Calculated properties

Within DFT-HSE06, a Co atom occupying a Mn lattice site (site 1 of 2) in Mn2W (No. 194) (dopant: Co, 4.17%) is found to have an electronic DOS in a window of about ±0.4 eV centered on the Fermi energy of 0.763 states/eV per atom.
A Sb atom occupying a Pb lattice site in Pb2RuMgO6 (No. 12) (1/6 substitution) was studied in DFT-r2SCAN, where its electronic DOS in a window of about ±0.4 eV centered on the Fermi energy equals 0.197 states/eV per atom, its spin polarisation in the vicinity of the Fermi level equals 78.85 %, its M_tot per cell equals 7 Bohr magnetons and its largest on-site spin moment equals 1.489 Bohr magnetons.